With DFT (LDA), we obtain for an antiparallel two-layer stack with HfS₂ below, SnS₂ above and atomic planes ordered AbC AcB from the bottom up (stacking written from the bottom layer up, anion sites capitalized, lattice mismatch fully accommodated by strain) (remark: not checked against measurements) a vacuum-aligned VBM (upper-side vacuum) of -6.451 eV and a conduction band edge Ec relative to the vacuum level on the upper side of -5.388 eV.

With HSE06-D3(BJ)//r²SCAN+rVV10, we obtain for the reaction [C2H3O2]* + Mo(cht)(CO)3 → [C2H3O2]Mo(cht)(CO)2* + CO (Mo(cht)(CO)3 = tricarbonyl(cycloheptatriene)molybdenum) at a full inhibitor layer of acetic acid (bound by AcOH + OH* → C2H3O2* + H2O; 5.4 per nm²) on amorphous Al₂O₃ surface bearing 7.2 OH groups per nm² (in-plane cell area 1.11 nm²) (remark: not checked against measurements; an unconfirmed saddle; one patch of a glass that a learned potential made; the reference layer relaxed to a lower form; the slab has a lower form) a transition-state energy relative to the separated reactants of 1.04 eV and a barrier height measured from the adsorbed state of 1.76 eV.

Calculations on a Zn atom (bonded to 4 O at 1.93 to 2.00 Å) in amorphous In-Ga-Zn oxide (In:Ga:Zn = 2:1:3) (defect-free, quenched sample 2) with DFT-r2SCAN (remark: such values missed their lab check; a learned potential made the glass) yield a ⁶⁷Zn quadrupolar coupling constant C_Q of 23.8 MHz and an EFG tensor asymmetry of 0.43.

With PBE0-D3(BJ), we obtain for gaseous Co(acac)(C4H6) (C4H6: butadiene, acac: acetylacetonato) (remark: a ground state's spin is unsure) a dipole moment of 1.42 D, an energy of the highest-lying occupied molecular orbital of -5.73 eV, a computed frontier orbital energy gap of 4.44 eV, a ZPVE of 526.6 kJ mol⁻¹, a S⦵(298 K) of 490 J/(mol K) and a harmonic wavenumber of the strongest infrared band of 1647 cm^-1.

With a collision-limit estimate on ωB97M(2)//PBE0-D3(BJ), we obtain for the gas-phase reaction AlI → Al + I (remark: not checked against measurements) a maximum possible log10 k∞ at 200 °C, k∞ in s⁻¹ of -24.9, a maximum possible log10 k∞ at 300 °C, k∞ in s⁻¹ of -17.9 and a maximum possible log10 k∞ at 400 °C, k∞ in s⁻¹ of -13.0.

With DD-RSH-CAM, we obtain for a sodium dopant on a zinc site in ZnO (remark: not converged with the cell's size; a lower state may be missing; this method missed its lab check on levels) a ZPL energy for electron capture by the 0 charge state of 2.47 eV, a reorganisation energy λ for electron capture by a centre of charge 0 of 1.10 eV, a mean phonon energy of the q → q − 1 electron-capture transition with q = 0 of 44 meV, a lower limit of the Huang-Rhys parameter for electron capture at q = 0 of 25.2, a classical electron capture barrier for charge state 0 of 0.43 eV and an emission peak energy for radiative electron capture in charge state 0 of 1.37 eV.

Calculations on BHF₂* dissociation to BF₂* + H* at the (0001) surface of ruthenium with RPBE//rev-vdW-DF2 yield an activation barrier relative to the adsorbed reactant of 0.01 eV and an apparent activation energy relative to the gas-phase reactant of -0.37 eV.

With r²SCAN-D4/SMD//B3LYP-D4 with no outer waters, we obtain for the aqueous conversion of [Ni(C4H4O6)(H2O)5] (octahedral, triplet, ligand bound by 1 carboxyl O, protonated at alcohol O ×2) to [Ni(C4H4O6)(H2O)4] (octahedral, triplet, ligand bound by 2 carboxyl O, protonated at alcohol O ×2) (balanced by liquid water; ligand, in any protonation state: L-tartrate) (remark: not checked against measurements) a standard Gibbs free energy change at 25 °C of 9.4 kJ mol⁻¹.

Calculations on SiH3Cl adsorbed on dimerized Ge(100)-(2×1) surface saturated with one H atom per dimer atom (in-plane cell area 1.28 nm²) with r²SCAN+rVV10 yield a nearest-neighbour distance from the molecule's Si to surface H of 2.75 Å.

Calculations on gaseous Os(PF3)4 with PBE0-D3(BJ) yield a shortest center-to-ligand Os-P distance of 2.181 Å, a r_max(Os–P), central atom to ligand of 2.237 Å, an intrinsic atomic orbital charge on the central Os of -0.41 e and a QTAIM charge on the central Os of -0.04 e.

With DFT-PBEsol, we obtain for interstitial H at the Σ3 (111)[11̄0] symmetric tilt grain boundary in RuAl with the CsCl structure (A = 0.62 nm² per solute) (remark: not checked against measurements; the fracture surfaces are metastable) a solute-induced change in the work of separation per solute atom in the Rice-Wang model, lowest-energy site on either fracture surface (negative = embrittling) of -1.11 eV.

With rev-vdW-DF2, we obtain for the Langmuir-Hinshelwood step hfac* + CH₃CH₂OH* → Hhfac* + CH₃CH₂O* on Rh(111) (Hhfac: hexafluoroacetylacetone (enol), hfac: hexafluoroacetylacetonate) (remark: this method missed its lab check; a lower minimum lies just before the saddle) an activation energy relative to the separately adsorbed reactants of 0.08 eV.